Simulation summary

At the r²SCAN level, Cr3MnNi12 (P4/mmm) shows a first-neighbor distance r(Cr–Ni) of 2.49 Å and a first-neighbor distance r(Mn–Ni) of 2.50 Å.

According to r²SCAN, CuF6Rb2Zn (P4/mmm) has a first-neighbor distance r(Cu–F) of 2.00 Å, a first-neighbor distance r(Zn–F) of 2.06 Å and a first-neighbor distance r(Rb–F) of 2.87 Å.

At the r2SCAN+rVV10 level, Cs4HSeBr (I4mm) shows a first-neighbor distance r(Cs–H) of 2.82 Å, a first-neighbor distance r(Cs–Se) of 3.49 Å and a first-neighbor distance r(Cs–Br) of 3.62 Å.

According to r²SCAN, TmPdSn (Pnma) has a first-neighbor distance r(Pd–Sn) of 2.66 Å and a first-neighbor distance r(Tm–Pd) of 3.06 Å.

At the r²SCAN level, CoScZnZr (P4mm) shows a first-neighbor distance r(Zr–Co) of 2.75 Å, a first-neighbor distance r(Sc–Co) of 2.79 Å and a first-neighbor distance r(Sc–Zn) of 2.87 Å.

According to r²SCAN, Ag2In7Sr3 (R-3m) has a first-neighbor distance r(Ag–In) of 2.86 Å, a dNN(In–In) of 3.03 Å, a first-neighbor distance r(Sr–Ag) of 3.59 Å and a first-neighbor distance r(Sr–In) of 3.60 Å.

At the r²SCAN level, FrH5N2 (Pnma) shows a first-neighbor distance r(N–H) of 1.02 Å and a first-neighbor distance r(Fr–N) of 3.12 Å.

According to r²SCAN, Au5Zn2 (Ibam) has a first-neighbor distance r(Au–Zn) of 2.65 Å and a dNN(Au–Au) of 2.76 Å.

At the r²SCAN level, IrLaSc (P4/nmm) shows a first-neighbor distance r(La–Ir) of 2.70 Å and a first-neighbor distance r(Sc–Ir) of 2.75 Å.

At the r2SCAN+rVV10 level, Br8Cu2Pd (C2/m) shows a first-neighbor distance r(Cu–Br) of 2.32 Å and a first-neighbor distance r(Pd–Br) of 2.50 Å.

At the r2SCAN+rVV10 level, C10H11NO4S (P-1) shows a first-neighbor distance r(H–O) of 1.01 Å, a first-neighbor distance r(C–H) of 1.08 Å, a first-neighbor distance r(C–O) of 1.23 Å, a first-neighbor distance r(O–N) of 1.23 Å, a dNN(C–C) of 1.38 Å and a first-neighbor distance r(C–S) of 1.77 Å.

According to r²SCAN, FePd5Pt2 (Pbam) has a first-neighbor distance r(Fe–Pd) of 2.70 Å, a first-neighbor distance r(Fe–Pt) of 2.70 Å, a first-neighbor distance r(Pd–Pt) of 2.70 Å and a dNN(Pd–Pd) of 2.72 Å.

According to r²SCAN, O12Ta4Th (I4/mmm) has a first-neighbor distance r(Ta–O) of 1.95 Å and a first-neighbor distance r(Th–O) of 2.48 Å.

According to r²SCAN, CaUV2O9 (Pmn21) has a first-neighbor distance r(V–O) of 1.63 Å, a first-neighbor distance r(U–O) of 1.81 Å and a first-neighbor distance r(Ca–O) of 2.35 Å.

According to r²SCAN, AuIr2Si4 (R-3m) has a first-neighbor distance r(Ir–Si) of 2.41 Å and a first-neighbor distance r(Ir–Au) of 2.68 Å.

At the r²SCAN level, ScNi4Al8 (I4/mmm) shows a first-neighbor distance r(Ni–Al) of 2.47 Å and a first-neighbor distance r(Sc–Al) of 2.88 Å.

According to r2SCAN+rVV10, KSrInAs2 (C2/m) has a first-neighbor distance r(In–As) of 2.65 Å, a first-neighbor distance r(Sr–As) of 3.05 Å and a first-neighbor distance r(K–As) of 3.27 Å.

At the r2SCAN+rVV10 level, Tl3LaAc2Te6 (C2/m) shows a first-neighbor distance r(La–Te) of 3.24 Å, a first-neighbor distance r(Ac–Te) of 3.32 Å and a first-neighbor distance r(Tl–Te) of 3.47 Å.

According to r²SCAN, AsCrFeMn (F-43m) has a first-neighbor distance r(Cr–As) of 2.55 Å, a first-neighbor distance r(Cr–Mn) of 2.55 Å and a first-neighbor distance r(Mn–Fe) of 2.55 Å.

At the r²SCAN level, Ca2N5NpTa (Cmc2_1) shows a first-neighbor distance r(Ta–N) of 1.87 Å, a first-neighbor distance r(Np–N) of 2.15 Å and a first-neighbor distance r(Ca–N) of 2.43 Å.

At the r²SCAN level, CuS3Sr2 (Immm) shows a first-neighbor distance r(Cu–S) of 2.30 Å and a first-neighbor distance r(Sr–S) of 2.98 Å.

According to r²SCAN, AlCr2Si3 (P4mm) has a first-neighbor distance r(Cr–Si) of 2.45 Å, a dNN(Si–Si) of 2.47 Å and a first-neighbor distance r(Al–Si) of 2.53 Å.

At the r²SCAN level, FeNi14Si (P4/mmm) shows a dNN(Ni–Ni) of 2.45 Å, a first-neighbor distance r(Ni–Si) of 2.45 Å and a first-neighbor distance r(Fe–Ni) of 2.47 Å.

At the r²SCAN level, Co5Ga2V (I4/mmm) shows a dNN(Co–Co) of 2.44 Å, a first-neighbor distance r(V–Co) of 2.44 Å and a first-neighbor distance r(Co–Ga) of 2.50 Å.

At the r²SCAN level, GaLaPd2Zn (I-4m2) shows a first-neighbor distance r(Pd–Ga) of 2.53 Å, a first-neighbor distance r(Pd–Zn) of 2.53 Å and a first-neighbor distance r(La–Pd) of 3.30 Å.

According to r2SCAN+U+rVV10, ClNiO2Sb (P2_1/m) has a first-neighbor distance r(Sb–O) of 2.02 Å, a first-neighbor distance r(Ni–O) of 2.03 Å and a first-neighbor distance r(Ni–Cl) of 2.30 Å.

At the r²SCAN level, NiPdSc (C2/m) shows a first-neighbor distance r(Sc–Ni) of 2.60 Å, a first-neighbor distance r(Ni–Pd) of 2.72 Å and a dNN(Pd–Pd) of 2.73 Å.

According to r²SCAN, Ba14PtSr (Amm2) has a first-neighbor distance r(Ba–Pt) of 3.30 Å, a dNN(Ba–Ba) of 3.94 Å and a first-neighbor distance r(Ba–Sr) of 4.19 Å.

According to r²SCAN, In6LaNi3 (Pmmn) has a first-neighbor distance r(Ni–In) of 2.56 Å and a first-neighbor distance r(La–In) of 3.33 Å.

At the r²SCAN level, CuSc3Zn (Cmcm) shows a first-neighbor distance r(Sc–Zn) of 2.82 Å and a first-neighbor distance r(Sc–Cu) of 2.83 Å.

According to r²SCAN, CoTi5Zn4 (P4/mmm) has a first-neighbor distance r(Ti–Co) of 2.57 Å and a first-neighbor distance r(Ti–Zn) of 2.72 Å.

According to r2SCAN+rVV10, TlBiSiS4 (P21/c) has a first-neighbor distance r(Si–S) of 2.11 Å, a first-neighbor distance r(Bi–S) of 2.78 Å and a first-neighbor distance r(Tl–S) of 3.18 Å.